Computed values

DFT-HSE06 predicts that Ag<sub>2</sub>LiS<sub>4</sub>Ta (I-42m) has a calculated minimum direct band gap of 3.23 eV.
DFT-HSE06 gives NaRbS (P4/nmm) a calculated minimum direct band gap of 3.54 eV.
DFT-HSE06 gives O<sub>2</sub>Ti (P4/nmm) a calculated minimum direct band gap of 3.10 eV. In experiments on O2Ti (anatase, I41/amd), the smallest direct gap is 3.5 eV.
DFT-HSE06 predicts that H<sub>36</sub>Mg<sub>15</sub>Os<sub>6</sub>Sb<sub>2</sub> (P-3m1) has a calculated minimum direct band gap of 2.01 eV.
r2SCAN+rVV10 predicts that barium tantalum oxynitride (BaTaO₂N) (P4/mmm) has a calculated minimum direct band gap of 0.70 eV.
DFT-HSE06 gives BaSi2P2ON6 (Pmn21) a calculated minimum direct band gap of 6.05 eV.
DFT-HSE06 predicts that Hg<sub>4</sub>O<sub>4</sub>Si (I4<sub>1</sub>/a) has a calculated minimum direct band gap of 1.86 eV.
DFT-HSE06 predicts that Lu2PoO2 (I4/mmm) has a calculated minimum direct band gap of 2.22 eV.
DFT-HSE06 predicts that Cs<sub>2</sub>HfS<sub>3</sub> (Cmcm) has a calculated minimum direct band gap of 3.00 eV, a volumetric mass density of 4.40 g/cm^3 and a decomposition energy (negative if stable) of -74 meV per atom.
DFT-HSE06 gives CsCuH<sub>2</sub>S<sub>2</sub> (P2<sub>1</sub>/c) a calculated minimum direct band gap of 4.26 eV.
DFT-HSE06 gives I<sub>5</sub>LaMg (Cmcm) a calculated minimum direct band gap of 2.77 eV.
DFT-HSE06 gives NdS<sub>3</sub>Tm (Cmcm) (remark: 4f levels left out) a calculated minimum direct band gap of 1.89 eV.